According to transition-state theory on rev-vdW-DF2//r²SCAN+rVV10, the reaction O-MoCl4* + AlHMe2 → O-MoHCl3* + AlMe2Cl (ligand swap with a co-reactant; following O-H* + MoCl5 → O-MoCl4* + HCl; the grafted Mo is bonded to one O of the surface) on α-cristobalite SiO2(101) surface with a single-silanol density of 4.9 nm⁻² (slab model with a 1.63 nm² lateral cell) (remark: not checked against measurements; a lower path may exist; the products lie above the transition state) has a base-10 logarithm of the rate constant (s⁻¹) at 100 °C, with the adsorbed state as the initial state of 10.9, a base-10 logarithm of the rate constant (s⁻¹) at 200 °C, with the adsorbed state as the initial state of 11.3, a base-10 logarithm of the rate constant (s⁻¹) at 300 °C, with the adsorbed state as the initial state of 11.5 and a base-10 logarithm of the rate constant (s⁻¹) at 400 °C, with the adsorbed state as the initial state of 11.6. At the LAK on r²SCAN geometries level, an In atom (neighbours O at 2.09, 2.15, 2.17, 2.19, 2.20 and 2.49 Å; nearest metal In at 3.25 Å; 2.77 Å from the defect) at interstitial H (charge +1; as a hydroxyl; nearest metals In at 2.6 Å, Zn at 2.7 Å, In at 2.8 Å, Ga at 3.0 Å and In at 3.1 Å) in underdense amorphous InGaZnO4 of density 5.53 g/cm³ (remark: such values missed their lab check, which had only other elements; a learned potential made the glass; the sign means little, as η is near 1) shows a ¹¹⁵In quadrupolar coupling constant C_Q of 197 MHz and a ηQ of 0.99. According to rev-vdW-DF2, the dissociation of adsorbed CH3C(CH)(CH3)NH2 into adsorbed CH3C(C)(CH3)NH2 and H on Ru(0001) (remark: not checked against measurements) has a reaction energy with each species adsorbed separately of -0.56 eV. According to ωB97M-V//r²SCAN+rVV10 with a CCSD(T) cluster correction, the etch step (*Ge)(*Si)(*SiH)SiH + H(g) → (*Ge)(*Si)SiH2 + *SiH• (H• breaking the Si-Si dimer bond; Ge in place of one of the site's Si neighbours) on Si(100)-(2×1), with one H on each dimer atom (1.18 nm² cell) (remark: not checked against measurements) has an E(product) − E(separated reactants) of -1.24 eV.